DFT results

clean (110)-oriented GaP surface, neutral Cd atom on Ga's site, surface cell area 1.25 nm²
functional: r2SCAN+rVV10
average Cd-host bond distance d_avg (surface atomic layer): 2.49 angstrom
mean distance from Cd in the second atomic layer to its bonded host neighbours: 2.55 angstrom
bond length averaged over all bonds from a third-atomic-layer Cd atom to the host lattice: 2.50 angstrom
mean length of the Cd atom's bonds to the host in the fourth atomic layer: 2.49 angstrom
d_avg of the Cd–host bonds with Cd in atomic layer 6: 2.49 angstrom